First-principles data

V_O + N near the interface of amorphous SiO2 on beta-Ga2O3(-201), site 1.0 Å deep in the β-Ga2O3 layer from interface 1 by r²SCAN (remark: one site in one model; shallow levels aren't counted; the passivant doesn't stay bonded at the defect; includes a wider rearrangement of the stack; probably a metastable form; a more oxidized form may be more stable; its depth differs with its charge) -> favored defect charge state with the Fermi level at EC of β-Ga2O3 -1 e